crystal & system & functional & remark & thermodynamic transition level ε(+2/+1) referenced to the valence band maximum of monoclinic HfO2 [eV] & thermodynamic transition level ε(+1/0) referenced to the valence band maximum of monoclinic HfO2 [eV] \\
\hline
O vacancy with 2 La in place of 2 Hf beside it near the interface of monoclinic HfO2(001) on amorphous SiO2 & 0.7 Å into the monoclinic HfO2 from interface 1 & HISS & one site in one model; a metastable level in HSE06; the same calculation in HSE06 missed its lab check & 1.31 & 0.69 \\